DFT results

* niobium phosphide in No. 109, Ta_Nb, 1 in 18: r2SCAN+SOC (remark: doubtful: it includes the strain energy of another functional's geometry) ΔE_sub 0.2 eV